1. Sr2ZnGe2OS6 (space group P-421m), neutral S vacancy, site 4e at 0.37 0.87 0.73, S-rich: r2SCAN energy of formation with atoms fixed at their unrelaxed positions 2.32 eV, change in total magnetic moment 0.0 Bohr magnetons
2. Co3Ge2 (space group R-3m), neutral Co vacancy, Co-rich: r2SCAN energy of formation with atoms fixed at their unrelaxed positions 1.03 eV, change in total magnetic moment 0.6 Bohr magnetons
3. Zr3CN2 (space group Immm), neutral C vacancy, C-rich: r2SCAN energy of formation with atoms fixed at their unrelaxed positions 2.44 eV, change in total magnetic moment 0.0 Bohr magnetons
4. CaFeIrSi2 (space group I-4m2), neutral Si vacancy, Si-rich: r2SCAN energy of formation with atoms fixed at their unrelaxed positions 3.18 eV, change in total magnetic moment 0.5 Bohr magnetons